Formula; System; Method; Remark; Q_Bader of F (ground state) [e]; Final-state partial charge on F from Bader analysis, including the charge of the core hole [e]; Bader electron gain ΔN of the adsorbate in response to core ionization (overestimates the transferred charge)
aminated monoclinic HfO2(001), with 3.8 bridging NH2 and 3.8 bridging OH per nm²; F atom (bonded to 2 Hf of the surface) of reacted WF6 (split into F5H2NW (with NH2 from the slab, on Hf and O) and F (on Hf)), coverage 0.95 per nm²; r2SCAN on r2SCAN+rVV10 geometries; "the surface is metastable, as it has a lower form; other products may be lower"; -0.75; -0.02; 0.30